{"compound": "LaZn3As3(001)", "space_group": "C2/m, No. 12", "method": "GGA-PBEsol", "work function Φ [eV]": 5.14}
{"compound": "TiAl2Ge(114)", "space_group": "I4/mmm, No. 139", "method": "LDA", "work function Φ [eV]": 4.34}